surface reaction (CH3)3CNH2_ads → CH3C(CH2)(CH3)NH2_ads + H_ads on Mo(110) with 3.6 × 10¹⁴ cm⁻² of preadsorbed PF3, 1.12 nm² cell | harmonic transition-state theory on RPBE//rev-vdW-DF2 (remark: any barrier to entering the layer is left out; may be too fast, as any rise to the separated fragments isn't counted) | log10 of the unblocked reaction probability per gas-surface encounter at 300 °C (no blocking by the layer): -9.4
reaction Ru(CH2CHCHCH2)(PhEt)* → Ru(PhEt)* + CH2CHCHCH2* on Ru(0001) precovered with 0.6 PhEt per nm², 1.59 nm² cell, PhEt: ethylbenzene | harmonic transition-state theory on RPBE//rev-vdW-DF2 (remark: DFT didn't follow the whole path; may be too fast, as any rise to the separated fragments isn't counted) | log10 of the unblocked reaction probability per gas-surface encounter at 300 °C (no blocking by the layer): -10.6
surface reaction N2H4* → NH2NH* + H* over Rh(111) in the presence of 1.9 adsorbed acac groups per nm², 1.57 nm² cell, acac: acetylacetonate | harmonic transition-state theory on optB88-vdW//rev-vdW-DF2 (remark: the same calculation in rev-vdW-DF2 missed its lab check on clean surfaces' barriers; the barrier may be too high, as the path starts above the reactants' lowest state; any barrier to entering the layer is left out) | log10 of the unblocked reaction probability per gas-surface encounter at 300 °C (no blocking by the layer): 0.0